compound; space group; experiment; method; density [g/cm3]; energy relative to competing phases [meV/atom]; cohesive energy (E_coh) [eV atom⁻¹]
tetragonal xenon dichloride; I4/mmm; -; r2SCAN; 2.35; 31; 0.93
rhombohedral lithium peroxide; R3m; Li2O2 (hexagonal, P63/mmc): density = 2.31 g/cm³ (298 K); r2SCAN; 2.09; 64; 3.67
As2Se3; Ia-3; "As2Se3 (amorphous): density = 4.63 g/cm³; As2Se3 (phase not stated): cohesive energy = 2.93 eV per atom (heats of formation)"; r2SCAN+rVV10; 4.72; 92; 2.89
orthorhombic Pt₇I₈Br₆; Cmce; -; r2SCAN; 6.57; 34; 2.99